First-principles data

Compound  Case  Theory  Remark  Highest energy on the proposed pathway, relative to the vapour-phase reactant [eV]
HCl* → Cl* + H* elementary step on the (10-12) facet of NbSi2 (Si termination, 13.7 O/nm² precoverage)  1.53 nm² cell  rev-vdW-DF2  this method missed its lab check on clean surfaces' barriers; the layer has a lower arrangement that the search missed; the surface itself rearranges; counts from the reactant's rearranged layer; the top may be too high, as its layer is in a higher form than the reactant's; may include a further rebuilding of the surface; a lower path, on which other bonds change too, may exist; any barrier to entering the layer is left out; no saddle, as the path falls straight to the products  -0.14
reaction Pt(CH3)2(cod)* → Pt(CH3)2* + cod* on Pt(111)  cod: 1,5-cyclooctadiene  RPBE//rev-vdW-DF2  it probably has a faster way to split; no saddle, and the path may rise further  0.39
reaction AlH3(N(CH3)3)* → AlH3* + N(CH3)3* on Al-terminated RuAl(100) precovered with 3.1 (Cp) per nm²  1.61 nm² cell  RPBE//rev-vdW-DF2  no saddle, and the path may rise further  0.50
Mo((CH3)3CN)2Cl2* → Mo((CH3)3CN)2Cl* + Cl* on Mo(110) with 24.0 B nm⁻² preadsorbed  1.75 nm² cell  r2SCAN+rVV10//rev-vdW-DF2  the same calculation in rev-vdW-DF2 missed its lab check on clean surfaces' barriers; the barrier may be far too high, as the path may not begin at the reactant's lowest pose; the search may have missed a lower arrangement of the layer; no saddle was found on the path  -2.51
SiH3N(CH3)2* → SiH2N(CH3)2* + H* step on Si-terminated TaSi2(10-12) at a N(CH3)2 precoverage of 3.9 nm⁻²  1.53 nm² cell  r2SCAN+rVV10//rev-vdW-DF2  the same calculation in rev-vdW-DF2 missed its lab check on clean surfaces' barriers; the layer rearranges into a higher form than its reference, and a lower one may exist; any barrier to entering the layer is left out; no saddle, as the path falls straight to the products; the top lies below the separated reactants or products  -0.57
fragmentation of surface-bound Zn(C2H5)2 into surface-bound Zn(C2H5) and C2H5 on the (0001) face of ruthenium initially covered by 4.9 C2H5/nm²  1.02 nm² cell  RPBE//rev-vdW-DF2  the layer has a lower arrangement that the search missed; the search may have missed a lower arrangement of the layer; no saddle, as the path falls straight to the products  1.12
bond cleavage in MoF6* forming MoF5* + F* on Si-terminated tetragonal MoSi2(112) after preadsorption of 14.5 F atoms nm⁻²  1.24 nm² cell  RPBE//rev-vdW-DF2  the layer has a lower arrangement that the search missed; the surface itself rearranges; counts from the reactant's rearranged layer; the top may be too high, as its layer is in a higher form than the reactant's; may include a further rebuilding of the surface; any barrier to entering the layer is left out; no saddle was found on the path  0.65
Me-amd loss from adsorbed Zn(Me-amd)(C2H5) on Co(0001), giving adsorbed Zn(C2H5) and adsorbed Me-amd  Me-amd: N,N'-dimethylacetamidinate  RPBE//rev-vdW-DF2  no saddle, as the path falls straight to the products; a reactant or product has no intact minimum  0.27
Rh–acac bond scission in Rh(acac)(CO)2* yielding Rh(CO)2* + acac* on Rh(211) precovered by 11.2 B per nm²  1.78 nm² cell, acac: acetylacetonate  RPBE//rev-vdW-DF2  no saddle, and the path may rise further  -0.21
the reaction AlCl3* → AlCl2* + Cl* on Al/Co-terminated CoAl(110) precovered with 17.6 Co per nm²  0.91 nm² cell  RPBE//rev-vdW-DF2  may include the slab's own magnetism; no saddle was found on the path; further bonds break past the saddle  -0.67
Al(CH3)2Cl* dissociation to Al(CH3)2* and Cl* on the Al/Ir-terminated IrAl(110) surface at a preadsorbed PF3 coverage of 2.9 nm⁻²  1.02 nm² cell  r2SCAN+rVV10//rev-vdW-DF2  the same calculation in rev-vdW-DF2 missed its lab check on clean surfaces' barriers; no saddle was found on the path  -1.55
the reaction MoO2Cl2* → MoOCl2* + O* on Si-terminated Mo3Si(110) precovered with 7.4 CH3 per nm²  1.35 nm² cell  r2SCAN+rVV10//rev-vdW-DF2  the same calculation in rev-vdW-DF2 missed its lab check on clean surfaces' barriers; the layer has a lower arrangement that the search missed; the barrier may be far too high, as the path may not begin at the reactant's lowest pose; the layer rearranges into a higher form than its reference, and a lower one may exist; the barrier may be far too high, as the top wasn't joined to the reactant; no saddle, as the path falls straight to the products  -0.86
reaction O2* → 2 O* on Al-terminated D023-ZrAl3(110)  -  optB88-vdW//rev-vdW-DF2  the same calculation in rev-vdW-DF2 missed its lab check; it probably has a faster way to split; no saddle, as the path falls straight to the products; a reactant or product has no intact minimum  -3.46
the reaction AlH2(Cp)* → AlH2* + (Cp)* on Al-terminated Ni2Al3(10-11)  -  rev-vdW-DF2  this method missed its lab check; an earlier saddle may be higher; no saddle was found on the path  -2.13
reaction Ti(N(CH3)2)3(Cp)* → Ti(CH3NCH2)(N(CH3)2)2(Cp)* + H* on Si-terminated C54-TiSi2(111) precovered with 13.2 H per nm²  1.82 nm² cell  RPBE//rev-vdW-DF2  the layer has a lower arrangement that the search missed; the surface itself rearranges; counts from the reactant's rearranged layer; the top may be too high, as its layer is in a higher form than the reactant's; the search may have missed a lower arrangement of the layer; may include a further rebuilding of the surface; no saddle, and the path may rise further  1.89
Al(CH3)2Cl* → Al(CH3)Cl* + CH3* on Cl-precovered, Al-terminated Al3Ta(110) (8.6 Cl/nm²)  1.4 nm² cell  r2SCAN+rVV10//rev-vdW-DF2  the same calculation in rev-vdW-DF2 missed its lab check on clean surfaces' barriers; the layer has a lower arrangement that the search missed; the surface itself rearranges; may include a further rebuilding of the surface; no saddle, and the path may rise further  0.52